clean (-111)-oriented slab of monoclinic ZrO2, reaction Zr* + 2 In(CH3)3(g) → [2 In in Zr's place, with 2 CH3 adsorbed]* + Zr(CH3)4(g) at a top Zr atom (originally bonded to 6 O), surface area of 1.33 nm² per cell
functional: HSE06-D3(BJ)//r2SCAN+rVV10
remark: not checked against measurements; a state may be metastable
reaction energy of the conversion: 2.77 eV

bare (111) facet of Cu2O, reaction Cu* + HfCl4(g) → [1 Hf in Cu's place, with 3 Cl adsorbed]* + CuCl(g) at a top Cu atom (originally bonded to 1 O), surface area of 1.24 nm² per cell
functional: HSE06-D3(BJ)//r2SCAN+rVV10
remark: not checked against measurements; a state may be metastable
reaction energy of the conversion: -2.11 eV

clean rutile GeO2(110) surface, reaction Ge* + NbF5(g) → [1 Nb in Ge's place, with 1 F adsorbed]* + GeF4(g) at a top Ge atom (originally bonded to 5 O), surface area of 1.43 nm² per cell
functional: RPBE//r2SCAN+rVV10
remark: not checked against measurements; sensitive to the slab's thickness
reaction energy of the conversion: 0.08 eV

clean (0001) face of hexagonal-phase La2O3, reaction La* + BF3(g) → [1 B in La's place]* + LaF3(g) at a top La atom (originally bonded to 6 O), surface area of 1.20 nm² per cell
functional: HSE06-D3(BJ)//r2SCAN+rVV10
remark: not checked against measurements
reaction energy of the conversion: 1.80 eV

amorphous SiO2 bearing 1.4 free OH groups per nm², reaction Si* + SnCl4(g) → [1 Sn in Si's place]* + SiCl4(g) at a top Si atom (originally bonded to 4 O), surface area of 1.45 nm² per cell
functional: RPBE//r2SCAN+rVV10
remark: not checked against measurements; another Si also takes a fifth neighbour, which the equation doesn't show; one patch of a glass that a learned potential made; the site is in a strained three-membered ring; the surface is metastable, as it has a lower form
reaction energy of the conversion: 2.28 eV

unmodified α-Al2O3(0001) surface, reaction Al* + GeCl4(g) → [1 Ge in Al's place, with 1 Cl adsorbed]* + AlCl3(g) at a top Al atom (originally bonded to 3 O), surface area of 1.37 nm² per cell
functional: RPBE//r2SCAN+rVV10
remark: not checked against measurements
reaction energy of the conversion: -0.22 eV

clean rutile TiO2(110) surface, reaction Ti* + GeCl4(g) → [1 Ge in Ti's place]* + TiCl4(g) at a top Ti atom (originally bonded to 5 O), surface area of 1.15 nm² per cell
functional: RPBE//r2SCAN+rVV10
remark: not checked against measurements; sensitive to the slab's thickness
reaction energy of the conversion: 0.88 eV